Calculated properties

amorphous InGaZnO4, O atom (bonded to 1 Ga and 2 Zn; 3.64 Å from the defect) at an O vacancy (charge +2; the missing O was bonded to 2 In and 2 Zn; nearest metals Zn at 2.2 Å, In at 2.3 Å, In at 2.4 Å, Zn at 2.5 Å and Zn at 3.4 Å)
functional: LAK on r2SCAN geometries
remark: such values missed their lab check; a learned potential made the glass
quadrupole coupling C_Q of ¹⁷O: 4.67 MHz